Calculated properties

Calculations on a Hf atom (bonded to 4 Cl, and to O of the surface) of intact adsorbed HfCl4 on α-quartz SiO₂(101̄0) (vicinal silanol density 7.6 nm⁻²) (adsorbed at an areal density of 0.76/nm²) with r2SCAN+rVV10 yield a d_min(Hf–Cl) of 2.32 Å, a longest Hf-Cl bond distance of 2.39 Å, an adsorbate–substrate bond distance d(Hf–O) of 2.29 Å and a vertical offset Δz from the highest non-H atom of the pre-adsorption surface of 2.3 Å.